Sc3Pd2Cu [P4/mmm] was studied in GGA-PBEsol, where its density of states within about 0.4 eV of the Fermi energy equals 0.727 states/eV per atom.